Simulation summary

With r2SCAN+rVV10, we obtain for a hydrogen adatom on tungsten (100) (remark: the slab's magnetism may be an artefact) a distance to the nearest W atom (at the easiest hop's saddle) of 1.81 Å, a height above the clean surface's outermost atom (at the easiest hop's saddle) of 1.53 Å, a Bader charge (at the easiest hop's saddle) of -0.43 e and a magnitude of its Hirshfeld spin moment (at the easiest hop's saddle) of 0.00 μB.